First-principles data

1. trigonal W₂TiReS₈ (P3m1, #156), +2% strain along [11-20], no Poisson relaxation: PBE+D3(BJ) average nearest-neighbor distance ⟨dNN⟩ 2.403 angstrom, shortest Ti–X distance (X in the first shell) 2.396 angstrom, maximum first-shell bond length around titanium 2.420 angstrom